Formula	Space group	System	measured	Functional	Remark	Result
Y₂S	P6₃mc	-	-	r2SCAN meta-GGA	-	mass density 4.443 g cm⁻³; average nearest-neighbor distance 2.734 Å; lattice parameter a 3.803 Å; lattice parameter c 12.53 Å; ⟨d⟩ from the Y site to its 3 NNs 2.734 Å
ZrTaMo₂	Fm3̄m	-	-	r2SCAN meta-GGA	-	mass density 11.02 g cm⁻³; average nearest-neighbor distance 2.832 Å; lattice parameter a 6.539 Å; ⟨d⟩ from the Mo site to its 8 NNs 2.832 Å
ScAu₂Sb	P4/mmm	-	-	DFT (PBEsol)	-	mass density 12.12 g cm⁻³; lattice parameter a 4.149 Å; lattice parameter c 4.463 Å; ⟨d⟩ from the Au site to its 12 NNs 3.009 Å
SrMgZn₂Al₂	P3̄m1	-	-	r2SCAN meta-GGA	-	mass density 3.849 g cm⁻³; average nearest-neighbor distance 2.770 Å; lattice parameter a 4.434 Å; lattice parameter c 7.519 Å; ⟨d⟩ from the Sr site to its 14 NNs 3.478 Å
Cs₂Hg₃Zr₂S₈	P1̄	-	-	HSE06 hybrid DFT	-	mass density 4.608 g cm⁻³; average nearest-neighbor distance 2.566 Å; lattice parameter a 6.808 Å; lattice parameter b 8.197 Å; lattice parameter c 9.355 Å; ⟨d⟩ from the Zr site to its 4 NNs 2.413 Å
ScAuPtZn	F4̄3m	-	-	r2SCAN meta-GGA	-	mass density 12.55 g cm⁻³; average nearest-neighbor distance 2.784 Å; lattice parameter a 6.430 Å; ⟨d⟩ from the Au site to its 8 NNs 2.784 Å
Sc₃Pd₂Pt	P4/mmm	-	-	r2SCAN meta-GGA	-	mass density 8.435 g cm⁻³; average nearest-neighbor distance 2.845 Å; lattice parameter a 3.279 Å; lattice parameter c 9.939 Å; ⟨d⟩ from the Pt site to its 8 NNs 2.837 Å
BaLu₂Ag₃	P4/mmm	-	-	r2SCAN meta-GGA	-	mass density 8.884 g cm⁻³; average nearest-neighbor distance 3.102 Å; lattice parameter a 3.676 Å; lattice parameter c 11.22 Å; ⟨d⟩ from the Lu site to its 14 NNs 3.313 Å
ZnTl₂SnSb₄	I4̄2m	-	-	r2SCAN meta-GGA	-	mass density 6.518 g cm⁻³; average nearest-neighbor distance 2.743 Å; lattice parameter a 6.486 Å; lattice parameter c 13.08 Å; ⟨d⟩ from the Sb site to its 4 NNs 2.819 Å
Mg2YIr2	I4/mmm	-	-	r2SCAN meta-GGA	-	mass density 8.908 g cm⁻³; average nearest-neighbor distance 2.675 Å; lattice parameter a 4.059 Å; lattice parameter c 11.81 Å; average Ir-site bond length (first coordination sphere) 2.465 Å
TeO2	P42/mbc	-	TeO2 (α (paratellurite), P41212): density = 6 g/cm³ (single crystal)	r2SCAN+D3(BJ)	-	mass density 5.457 g cm⁻³; average nearest-neighbor distance 1.874 Å; lattice parameter a 8.526 Å; lattice parameter c 5.344 Å; ⟨d⟩ from the Te site to its 3 NNs 1.906 Å
Zn₂Ge	Fm3̄m	-	-	r2SCAN meta-GGA	-	mass density 6.379 g cm⁻³; average nearest-neighbor distance 2.581 Å; lattice parameter a 5.961 Å; ⟨d⟩ from the Zn site to its 4 NNs 2.581 Å
SrSe2	I4/mmm	-	-	DFT (PBEsol)	-	mass density 4.710 g cm⁻³; average nearest-neighbor distance 2.829 Å; lattice parameter a 5.693 Å; lattice parameter c 5.343 Å; ⟨d⟩ from the Sr site to its 6 NNs 3.144 Å
MgS	Pmmn	-	MgS (Fm-3m): density = 2.68 g/cm³ (pycnometry)	r2SCAN meta-GGA	-	mass density 1.918 g cm⁻³; average nearest-neighbor distance 2.439 Å; lattice parameter a 4.045 Å; lattice parameter b 12.43 Å; lattice parameter c 5.824 Å; ⟨d⟩ from the Mg site to its 4 NNs 2.451 Å
CdSiN₂	I4̄2d	-	-	HSE06 hybrid DFT	-	mass density 5.973 g cm⁻³; average nearest-neighbor distance 1.878 Å; lattice parameter a 4.785 Å; lattice parameter c 8.184 Å; ⟨d⟩ from the Cd site to its 4 NNs 2.269 Å
LaCuSeTe	R3̄m	-	-	r2SCAN meta-GGA	-	mass density 6.176 g cm⁻³; average nearest-neighbor distance 2.799 Å; lattice parameter a 4.634 Å; lattice parameter c 35.48 Å; ⟨d⟩ from the Cu site to its 4 NNs 2.721 Å
ReO3-type calcium hexafluorozirconate	-	-	a = 8.468 Å (ordered ReO3 type, cubic, 298 K)	r2SCAN meta-GGA	-	mass density 2.622 g cm⁻³; average nearest-neighbor distance 2.044 Å; lattice parameter a 8.533 Å; ⟨d⟩ from the Zr site to its 6 NNs 2.015 Å
ZrGeO₄ (zirconium germanate)	C222₁	-	-	DFT (PBEsol)	-	mass density 2.463 g cm⁻³; average nearest-neighbor distance 1.774 Å; lattice parameter a 8.501 Å; lattice parameter b 8.501 Å; lattice parameter c 8.504 Å; ⟨d⟩ from the Zr site to its 4 NNs 1.940 Å
K₄BeP₂	R3̄m	-	a = 5.588, c = 25.132 Å	r2SCAN meta-GGA	-	mass density 1.676 g cm⁻³; average nearest-neighbor distance 2.736 Å; lattice parameter a 5.568 Å; lattice parameter c 25.17 Å; avg. distance from K to its 4 NNs 3.365 Å
K₂Na₂ZrS₃Se	Cm	-	-	r2SCAN meta-GGA	-	mass density 2.037 g cm⁻³; average nearest-neighbor distance 2.675 Å; lattice parameter a 9.849 Å; lattice parameter b 9.706 Å; lattice parameter c 8.173 Å; lattice angle β of the conventional cell 125.4 deg
Gd₃ScO	Pm3̄m	-1.2% (001) biaxial strain	-	DFT (PBEsol)	not the ground state	mass density 7.968 g cm⁻³; average nearest-neighbor distance 2.593 Å; shortest center-to-vertex distance in the Gd coordination polyhedron 2.384 Å; longest center-to-vertex distance in the Gd coordination polyhedron 2.441 Å; ε⊥ (normal to the (001) plane) 1.127 %
Y₂AuAg	Amm2	-	-	r2SCAN meta-GGA	-	mass density 8.287 g cm⁻³; average nearest-neighbor distance 3.010 Å; lattice parameter a 4.708 Å; lattice parameter b 3.754 Å; lattice parameter c 10.95 Å; ⟨d⟩ from the Au site to its 9 NNs 3.047 Å
Pt₃Al	Pm3̄m	-0.8% (110) biaxial strain	unstrained Pt3Al (phase not stated): density = 17.453 g/cm³ (X-ray)	r2SCAN meta-GGA	-	mass density 17.43 g cm⁻³; average nearest-neighbor distance 2.728 Å; shortest center-to-vertex distance in the Al coordination polyhedron 2.728 Å; longest center-to-vertex distance in the Al coordination polyhedron 2.770 Å; ε⊥ (normal to the (110) plane) 0.733 %
Ta₂HfAsP₂	Amm2	-	-	r2SCAN meta-GGA	-	mass density 10.96 g cm⁻³; average nearest-neighbor distance 2.577 Å; lattice parameter a 3.381 Å; lattice parameter b 10.30 Å; lattice parameter c 5.894 Å; ⟨d⟩ from the Hf site to its 6 NNs 2.640 Å